Computed values

Crystal, Space group, Case, Functional, Remark, Result
amorphous InGaZnO4 (cooled at 270 K/ps), -, "Zn atom (bonded to 4 O; 2.58 Å from the defect) at interstitial H (charge -1; as a hydroxyl; nearest metals Ga at 2.5 Å, Zn at 2.6 Å, Zn at 2.7 Å, In at 2.7 Å and Zn at 2.8 Å)", LAK on r²SCAN geometries, "such values missed their lab check; a learned potential made the glass; it may ionize in a larger cell; metals trap two of the electrons, and in HSE06 such forms are almost never as stable as charge +1; includes a lasting rearrangement of the glass", quadrupole coupling C_Q of ⁶⁷Zn -22.7 MHz
"antipolar orthorhombic (Pbca) HfO2 with Si on 6.25% of the cation sites, with the dopants filling adjacent cation planes in turn, normal to the polar phase's c axis", -, fully relaxed Hf30Si2O64 supercell, r²SCAN+rVV10, -, volume per cation site 32.89 Å³
clean Cu(111) surface, -, "In atom (bonded to 3 C, and to 3 Cu of the surface) of intact adsorbed InMe3, at a coverage of 1.14/nm²", r²SCAN on r²SCAN+rVV10 geometries, "at best metastable, as a reacted form is lower", "Bader charge of In (ground state) 1.05 e; Bader charge of In (with the core hole, counting its charge) 1.22 e; adsorbate's gain of Bader electrons with the core hole (which overstates the charge transfer) 0.70"
amorphous In-Ga-Zn oxide (In:Ga:Zn = 4:2:3), -, "O atom (bonded to 1 Ga and 2 Zn; 3.28 Å from the defect) at an O vacancy holding one H (charge +1; as H on metal; the missing O was bonded to 2 In and 1 Zn; nearest metals In at 2.0 Å, Zn at 2.1 Å, In at 2.1 Å, Ga at 3.5 Å and In at 3.5 Å)", HSE06 on r²SCAN geometries, such values missed their lab check; a learned potential made the glass, quadrupole coupling C_Q of ¹⁷O 4.65 MHz
otherwise clean Si(001)-(2×1) with one C substituent in the nearest equivalent top site unbonded to the site, -, "reaction H* + H* → H2(g) (recombinative desorption) at neighbouring atoms of two dimers in one row (Si-H and Si-H), periodic surface cell, 2.36 nm²", transition-state theory on r²SCAN+rVV10, "this method missed its lab check on barriers; a bare dimer is flat rather than buckled in some state; a state with two lone dangling bonds may have a lower, spin-polarized form", log10 of the rate constant of crossing the barrier in s⁻¹ (400 °C) -2.7; log10 of the rate constant of crossing the barrier in s⁻¹ (600 °C) 1.1; log10 of the rate constant of crossing the barrier in s⁻¹ (800 °C) 3.5; log10 of the rate constant of crossing the barrier in s⁻¹ (1000 °C) 5.2
the gas-phase dissociation VO(OH)3 → V(OH)3 + O, -, -, r²SCAN-D4//ωB97X-D3(BJ), not checked against measurements, bond dissociation energy at 0 K 6.73 eV
a-InGaZnO (In:Ga:Zn = 4:1:1), -, "O atom (neighbours Ga at 1.84 Å (which has 5 O), In at 2.06 Å (6 O), In at 2.17 Å (6 O)), defect-free, melt-quenched sample 2, broadened by 1 eV, energy scale aligned to the experimental peak of ZnO", LAK with a full core hole on r²SCAN geometries, not checked against measurements; a learned potential made the glass, peak cross-section of the O K-edge absorption (1st of 3 peaks) 0.84 Mb; peak cross-section of the O K-edge absorption (2nd of 3 peaks) 0.83 Mb; peak cross-section of the O K-edge absorption (3rd of 3 peaks) 0.34 Mb
Rh, Fm-3m, "B trapped at a vacancy, vacancies in equilibrium, under 1 bar each of B2H6 and H2, if no compound forms", PBEsol on rescaled r²SCAN geometries, "not checked against measurements; beyond the dilute limit, so only a formal value", log10 of the solubility in B atoms per host atom (400 °C) -1.8; log10 of the solubility in B atoms per host atom (800 °C) 1.3
La on Ru's site in a stack of amorphous HfO2 between Ru(0001) electrodes, -, "1.0 Å from the electrode's outer plane at interface 1, at a site bonded to 1 Hf + 9 Ru, 10.5×10¹³ per cm²", LAK, one site in one model; the defect moves or rebonds away from this site; only its sign was checked against measurements, shift of the electron barrier (positive if the effective work function rises) -0.05 eV
outward diffusion of H at the ferromagnetic Ni(111) surface, -, "2.1 H/nm², most stable site at depth 2.15–4.3 Å → most stable subsurface site at depth ≤ 2.15 Å, no tunneling correction", rev-vdW-DF2 + harmonic transition-state theory, -, log10 of the rate constant in s⁻¹ (200 °C) 7.4; log10 of the rate constant in s⁻¹ (300 °C) 8.4; log10 of the rate constant in s⁻¹ (400 °C) 9.1
ordinary bond between two Ge atoms close to where nitrided GeO2 meets the (001) face of germanium, -, "1.1 Å into the Ge from interface 2, total charge 0, reaction: among the atoms of Ge-Ge + H2O, a step that breaks Ge-Ge and O-H and forms Ge-H and Ge-H", HISS + transition-state theory with a kT/h prefactor, one path at one site in one model; a more direct path may be much lower; not checked against measurements, log10 of the zero-point-corrected forward rate per second (at 125 °C) -15.7; log10 of the zero-point-corrected forward rate per second (at 400 °C) -3.8; log10 of the zero-point-corrected reverse rate per second (at 125 °C) -3.8; log10 of the zero-point-corrected reverse rate per second (at 400 °C) 3.3
reaction Mo(N(CH3)2)N* → Mo(N(CH3)2)* + N* on Mo/N-terminated β-Mo2N(001), -, -, optB88-vdW//rev-vdW-DF2, the same calculation in rev-vdW-DF2 missed its lab check, activation barrier from the adsorbed reactant 1.21 eV